Within PET-MAD-S 1.6 (machine-learned potential), Li2MgSn in P63/mmc (on the lattice of Li2MgPb) is found to have an incompressibility of 27 GPa.
Within GGA-PBE, LaPd$_2$Si$_2$ in No. 139 (biaxial ε$_∥$ = +1.5%, (001) plane) is found to have an out-of-plane strain ε$_⊥$ for the (001) orientation of -1.493 %.
Within GW (G0W0@PBEsol), MgZn$_2$S$_3$ in No. 156 is found to have a computed band-gap energy of 3.52 eV.
OsRuAs$_4$ in No. 10 was studied in GLLB-SC (remark: doubtful), where its electron band mass equals 0.32 m₀.